Calculated properties

Formula; System; Functional; Remark; Result
gas-phase reaction Ru(EtCp)(dmpd) → Ru(dmpd) + EtCp; dmpd: 2,4-dimethylpentadienyl; PBE0-D3(BJ); not checked against measurements; "bond strength as the dissociation enthalpy at T = 298 K 512.8 kJ mol⁻¹; entropy change of the reaction at 298 K and 1 bar 236 J/(mol K)"
Si(001)(2×1)-H; "loss peak (mostly the Si-H stretch of SiH2 bonded to two Si; the lower in wavenumber of 2 such) in the infrared difference spectrum (after less before, reacting groups only, field normal to the surface, 20 cm-1 line width) of the step H* + H* → H2(g) (with both atoms from the first of two neighbouring top atoms that aren't dimerised (SiH-H and SiH-H); each site atom also has an outer H), computational cell 2.4 nm² in area"; r²SCAN+rVV10; the product may have lower forms; vibrational frequency in the harmonic approximation 2154 cm^-1